DFT results

| Crystal | Space group | Functional | Result |
|---|---|---|---|
| FrYS2 | R-3m | r2SCAN+rVV10 | energy offset between the first and second valence bands 0.00 eV |
| orthorhombic ordered Zr₀.₅Ti₀.₅Nb₇ | Cmmm, orthorhombic | r2SCAN meta-GGA | magnitude of C_Q(Ti) 4.51 MHz; highest Ti NQR frequency 0.943 MHz |
| triclinic Bi₁₄CrO₂₄ | P1, triclinic | r2SCAN shifted to the HSE06 gap | photon energy hν at the 1 per micron onset of direct absorption 3.24 eV; calculated E_onset − E_g 0.02 eV; photon energy hν at the 10 per micron onset of direct absorption 3.33 eV; α at 589 nm (direct transitions only) 0.00 per μm; ideal solar cell efficiency η (thickness L = 0.5 μm, direct absorption) 2.6 % |
| orthorhombic MgPtZn₂ | Pnma, orthorhombic | r2SCAN meta-GGA | per-atom electron population of the occupied Pt(5d) states 9.5; occupied Pt 5d band center relative to the Fermi level -3.57 eV; per-atom electron population of the occupied Zn(3d) states 10; occupied Zn 3d band center relative to the Fermi level -7.31 eV |
| monoclinic Cu₂TiTe₃ | C2/m, monoclinic | r2SCAN meta-GGA | average net Bader charge per Cu atom 0.13 e; average net Bader charge per Ti atom 1.49 e; average net Bader charge per Te atom -0.58 e |
| Na3Rh3GeO8 | R-3m | r2SCAN meta-GGA | energy offset between the first and second valence bands 0.06 eV |
| orthorhombic NiRhGaAl | Pmmm, orthorhombic | r2SCAN meta-GGA | unscreened free-carrier plasma energy ħω_p 6.34 eV; minimum unscreened plasma energy over polarizations 5.01 eV; lowest volume plasmon energy E_p 18.96 eV; localized surface plasmon resonance quality factor −ε_1/ε_2 at 633 nm 0.04; total solar absorptance of an opaque surface 41 %; T_vis of a 10 nm film 35 % |
| trigonal CsTlMo₂O₈ | P3̄m1, trigonal | r2SCAN meta-GGA | enthalpy of formation -1.89 eV atom⁻¹ |
| cubic BaTiO3 | Pm-3m | r2SCAN meta-GGA | conduction-band density-of-states effective mass 2.6 m_e; conduction band effective density of states N_c at 300 K 1.1e+20 cm^-3; energy difference between the first and second conduction bands 0.00 eV; hole effective mass 2.0 m_e; valence-band density-of-states effective mass 6.7 m_e; valence-band effective DOS at 300 K 4.3e+20 cm^-3 |
| tetragonal BaPt₄Ga₂ | P4₂/mnm, tetragonal | r2SCAN meta-GGA | Im ε_inter at ħω = 3 eV 13; Im ε_inter at ħω = 5 eV 6.0 |
| tetragonal LaInSb₂ | P4/mmm, tetragonal | r2SCAN+rVV10 | per-atom electron population of the occupied La(5d) states 2.3; occupied La 5d band center relative to the Fermi level -3.12 eV; per-atom electron population of the occupied La(4f) states 0.3; occupied La 4f band center relative to the Fermi level -1.23 eV; per-atom electron population of the occupied In(5s) states 1.4; occupied In 5s band center relative to the Fermi level -4.92 eV |
| tetragonal MgMnRu₄Ga₂ | P4/mmm, tetragonal | r2SCAN meta-GGA | nearest-neighbour Mn–Ru distance 2.57 angstrom; nearest-neighbour Ru–Ga distance 2.57 angstrom; nearest-neighbour Mg–Ru distance 2.64 angstrom |
| Tm4Os7Ge6 | Im-3m | r2SCAN meta-GGA | PDOS(E_F) of thulium 5d orbitals per eV per atom of Tm 0.34; PDOS(E_F) of osmium 5d orbitals per eV per atom of Os 1.50; PDOS(E_F) of germanium 4s orbitals per eV per atom of Ge 0.018; PDOS(E_F) of germanium 4p orbitals per eV per atom of Ge 0.34 |
| monoclinic Ca₃LaRh₂ | C2/m, monoclinic | r2SCAN meta-GGA | intraband plasma frequency 2.02 eV; v_F,rms 2.77 ×10⁵ m/s; product of resistivity and mean free path 36.4 ×10⁻¹⁶ Ω m²; ħω_p,min 1.68 eV; max. plasma freq. 2.23 eV; ρ × λ (best axis) 30.9 ×10⁻¹⁶ Ω m² |
| trigonal SnGeSiO₆ | P312, trigonal | r2SCAN meta-GGA | m_h (∥ ab) 13 m_e; hole mass parallel to the c-axis 1.4 m_e |
| tetragonal Ba₂Lu₂O₅ | P4/mmm, tetragonal | r2SCAN meta-GGA | shear elastic modulus 31.8 GPa; elastic modulus 86.6 GPa; Poisson's ratio (μ) 0.36; D_calc 7.57 g/cm3; bulk modulus −V(∂P/∂V) 102 GPa; universal elastic anisotropy (A_U) 7.3 |
| hexagonal Hf₃PdCu₂Al₃ | P6̄2m, hexagonal | r2SCAN meta-GGA | per-atom electron population of the occupied Hf(5d) states 3.1; occupied Hf 5d band center relative to the Fermi level -2.13 eV; per-atom electron population of the occupied Pd(4d) states 9.2; occupied Pd 4d band center relative to the Fermi level -4.42 eV; per-atom electron population of the occupied Cu(3d) states 9.6; occupied Cu 3d band center relative to the Fermi level -3.65 eV |
| Mn2Ni9Sn | P4/mmm | r2SCAN meta-GGA | average volume per atom 11.7 A^3/atom |
| tetragonal V₃CoNi₄ | I4/mmm, tetragonal | r2SCAN meta-GGA | maximum ρλ over the transport axes 21.0 ×10⁻¹⁶ Ω m²; spin polarization of the current -12 % |
| La6IrGa2 | Amm2 | r2SCAN meta-GGA | volume-normalized absorption cross section of a small nanosphere in water (400–700 nm) 17 μm²/μm³; volume-normalized absorption cross section of a small nanosphere in water (700–1350 nm) 4.6 μm²/μm³ |
| cubic Sr₆TiO₈ | Fm3̄m, cubic | r2SCAN meta-GGA | bulk modulus B_0 98 GPa |
| double perovskite LiNd₂IrO₆ | - | r2SCAN meta-GGA | per-atom electron population of the occupied Nd(5d) states 1.2; neodymium 5d band centre (filled states only, valence band top at zero) -3.94 eV; per-atom electron population of the occupied Ir(5d) states 6.3; iridium 5d band centre (filled states only, valence band top at zero) -4.55 eV; per-atom electron population of the occupied O(2p) states 4.9; oxygen 2p band centre (filled states only, valence band top at zero) -3.45 eV |
| orthorhombic Y₅Ni₆In₁₁ | Cmmm, orthorhombic | r2SCAN meta-GGA | DOS at the Fermi level 0.41 per eV per atom |
| orthorhombic Cs₅AsS₄Cl₂ | Amm2, orthorhombic | r2SCAN+rVV10 shifted to the HSE06 gap | photon energy hν at the 1 per micron onset of direct absorption 3.78 eV; calculated E_onset − E_g 0.37 eV; photon energy hν at the 10 per micron onset of direct absorption 4.25 eV; α at 589 nm (direct transitions only) 0.00 per μm; ideal solar cell efficiency η (thickness L = 0.5 μm, direct absorption) 0.5 % |